{"formula": "Na2YInO4", "sg": "P2/m", "xc": "r²SCAN", "mean atoms-in-molecules (AIM) charge on Na [e]": 0.87, "mean atoms-in-molecules (AIM) charge on Y [e]": 2.17, "mean atoms-in-molecules (AIM) charge on In [e]": 1.85, "mean atoms-in-molecules (AIM) charge on O [e]": -1.44}
{"formula": "Ag3Al", "sg": "R3", "xc": "r²SCAN", "mean atoms-in-molecules (AIM) charge on Ag [e]": -0.35, "mean atoms-in-molecules (AIM) charge on Al [e]": 1.05}
{"formula": "Rb6Au3O", "sg": "R-3", "xc": "r²SCAN", "mean atoms-in-molecules (AIM) charge on Rb [e]": 0.73, "mean atoms-in-molecules (AIM) charge on Au [e]": -0.97, "mean atoms-in-molecules (AIM) charge on O [e]": -1.48}
{"formula": "MgPdPt", "sg": "P6_3/mmc", "xc": "r²SCAN", "mean atoms-in-molecules (AIM) charge on Mg [e]": 1.62, "mean atoms-in-molecules (AIM) charge on Pd [e]": -0.71, "mean atoms-in-molecules (AIM) charge on Pt [e]": -0.91}
{"formula": "CaSn2O3", "sg": "Pnma", "xc": "r²SCAN+rVV10", "mean atoms-in-molecules (AIM) charge on Ca [e]": 1.58, "mean atoms-in-molecules (AIM) charge on Sn [e]": 1.29, "mean atoms-in-molecules (AIM) charge on O [e]": -1.38}
{"formula": "Np2ONS", "sg": "P3m1", "xc": "r²SCAN", "mean atoms-in-molecules (AIM) charge on Np [e]": 2.09, "mean atoms-in-molecules (AIM) charge on O [e]": -1.32, "mean atoms-in-molecules (AIM) charge on N [e]": -1.59, "mean atoms-in-molecules (AIM) charge on S [e]": -1.27}
{"formula": "ZnInAlTe4", "sg": "I-4", "xc": "r²SCAN+rVV10", "mean atoms-in-molecules (AIM) charge on Zn [e]": 0.58, "mean atoms-in-molecules (AIM) charge on In [e]": 0.81, "mean atoms-in-molecules (AIM) charge on Al [e]": 1.98, "mean atoms-in-molecules (AIM) charge on Te [e]": -0.84}
{"formula": "C18H26N2O14S2", "sg": "P-1", "xc": "r²SCAN+rVV10", "mean atoms-in-molecules (AIM) charge on C [e]": 0.29, "mean atoms-in-molecules (AIM) charge on H [e]": 0.33, "mean atoms-in-molecules (AIM) charge on O [e]": -1.31, "mean atoms-in-molecules (AIM) charge on N [e]": -1.14, "mean atoms-in-molecules (AIM) charge on S [e]": 3.36}
{"formula": "MgNi5B2", "sg": "Immm", "xc": "r²SCAN", "mean atoms-in-molecules (AIM) charge on Mg [e]": 1.63, "mean atoms-in-molecules (AIM) charge on Ni [e]": -0.21, "mean atoms-in-molecules (AIM) charge on B [e]": -0.28}
{"formula": "RbAg2ReBr8", "sg": "P-1", "xc": "r²SCAN+rVV10", "mean atoms-in-molecules (AIM) charge on Rb [e]": 0.86, "mean atoms-in-molecules (AIM) charge on Ag [e]": 0.58, "mean atoms-in-molecules (AIM) charge on Re [e]": 1.48, "mean atoms-in-molecules (AIM) charge on Br [e]": -0.44}
{"formula": "ScTaPd6", "sg": "P4/mmm", "xc": "r²SCAN", "mean atoms-in-molecules (AIM) charge on Sc [e]": 1.67, "mean atoms-in-molecules (AIM) charge on Ta [e]": 1.60, "mean atoms-in-molecules (AIM) charge on Pd [e]": -0.54}
{"formula": "C13H14FNO7S", "sg": "P2_1", "xc": "r²SCAN+rVV10", "mean atoms-in-molecules (AIM) charge on C [e]": 0.22, "mean atoms-in-molecules (AIM) charge on H [e]": 0.35, "mean atoms-in-molecules (AIM) charge on O [e]": -1.31, "mean atoms-in-molecules (AIM) charge on N [e]": -1.20, "mean atoms-in-molecules (AIM) charge on S [e]": 3.36, "mean atoms-in-molecules (AIM) charge on F [e]": -0.69}
{"formula": "Ca6Zn5Ga", "sg": "Cmmm", "xc": "r²SCAN", "mean atoms-in-molecules (AIM) charge on Ca [e]": 1.29, "mean atoms-in-molecules (AIM) charge on Zn [e]": -1.24, "mean atoms-in-molecules (AIM) charge on Ga [e]": -1.56}
{"formula": "calcite-type aluminum orthoborate", "xc": "r²SCAN", "mean atoms-in-molecules (AIM) charge on Al [e]": 2.60, "mean atoms-in-molecules (AIM) charge on B [e]": 2.43, "mean atoms-in-molecules (AIM) charge on O [e]": -1.68}
{"formula": "Cs3Y3PuS8", "sg": "R-3m", "xc": "r²SCAN+rVV10", "mean atoms-in-molecules (AIM) charge on Cs [e]": 0.81, "mean atoms-in-molecules (AIM) charge on Y [e]": 2.04, "mean atoms-in-molecules (AIM) charge on Pu [e]": 1.98, "mean atoms-in-molecules (AIM) charge on S [e]": -1.31}
{"formula": "potassium trifluorostannate(II) (KSnF3)", "sg": "P-1", "xc": "r²SCAN", "mean atoms-in-molecules (AIM) charge on K [e]": 0.90, "mean atoms-in-molecules (AIM) charge on Sn [e]": 1.52, "mean atoms-in-molecules (AIM) charge on F [e]": -0.81}